Within rev-vdW-DF2//r2SCAN+rVV10, the reaction Ru(tmm)(CO)3 → Ru(tmm)(CO)2* + CO (Ru(tmm)(CO)3 = tricarbonyl(trimethylenemethane)ruthenium) at a full inhibitor layer of acetic acid (bound by AcOH + OH* → C2H3O2* + H2O; 0.7 per nm²) on methylated amorphous SiO2 with 2.8 Si-CH3/nm² and 1.4 OH/nm² (model of SiOCH) (supercell area of 1.45 nm²) (remark: not checked against measurements; one patch of a glass that a learned potential made; the slab may have a lower form) is found to have a final-state energy with products adsorbed, relative to reactants at infinite separation of 1.03 eV and a reaction energy from the separated reactants to the separated products of 1.15 eV.
dissociation of adsorbed N2H4 into 2 adsorbed NH2 on Mo(110) at a F precoverage of 10.7 nm⁻² (supercell area of 1.12 nm²) was studied in rev-vdW-DF2 (remark: not checked against measurements; the layer has a lower arrangement that the search missed), where its ΔE_rxn (species adsorbed separately) equals -2.04 eV.
Within optB88-vdW//r2SCAN+rVV10, the reaction N-[C2H6ClSi]* + MoO2Cl2 → N-MoOCl2(O[C2H6ClSi])* at a full inhibitor layer of dichlorodimethylsilane (bound by SiMe2Cl2 + H* → SiC2H6Cl* + HCl; 2.6 per nm²) on NH2/NH-terminated amorphous Si3N4 (4.3 NH2/nm², 4.3 NH/nm²) (supercell area of 1.16 nm²) (remark: not checked against measurements; its edge-sharing tetrahedra may be unusually reactive; one patch of a glass that a learned potential made; the slab has a lower form) is found to have a final-state energy with products adsorbed, relative to reactants at infinite separation of -0.68 eV.
the reaction Ru(cymene)(chd)* + O* → Ru(cyclo[C(C(CH3)2)CHCHC(CH3)CHCH])(chd)* + OH* on Ru(10-11) (chd: 1,3-cyclohexadiene, cymene: p-cymene) was studied in r2SCAN+rVV10//rev-vdW-DF2 (remark: this method puts whole depositions too far uphill), where its ΔE_rxn (species adsorbed separately) equals -2.84 eV.
Within rev-vdW-DF2, the reaction CH3CH* + O* → CH2CH* + OH* on the Ir(111) surface (remark: not checked against measurements) is found to have a ΔE_rxn (species adsorbed separately) of -0.06 eV.
the reaction AlH(CH3)2Cl* → AlH(CH3)2* + Cl* on Al/Ir-terminated IrAl(110) was studied in optB88-vdW//rev-vdW-DF2 (remark: this method puts whole depositions too far uphill; a bond is so stretched that an adsorbate may be little more than its pieces), where its ΔE_rxn (species adsorbed separately) equals 0.19 eV.
The reaction GeH3* → GeH2* + H* (decomposition of an adsorbed fragment; the group's H moves to a surface Si atom that is bonded to its site, and its Ge atom bonds to a surface Si atom that is bonded to its site) at neighbouring atoms of two dimers in one row (Si-GeH3 and Si-H) on otherwise unpassivated Si(001)-(2×1) (surface supercell of 2.36 nm²) was studied in HSE06-D3(BJ)//r2SCAN+rVV10 (remark: not checked against measurements), where its reaction energy for forming the product at the most favorable site found equals -0.96 eV.
the elementary step SiHOH* + * → OH* + SiH* on tetragonal WSi2(112) with Si termination was studied in RPBE//rev-vdW-DF2 (remark: not checked against measurements), where its ΔE_rxn (species adsorbed separately) equals -0.33 eV.